Within r2SCAN, monoclinic GeHfO7Y2 in Cm, monoclinic (external pressure of 5 GPa) is found to have a V/N of 12 Å^3/atom.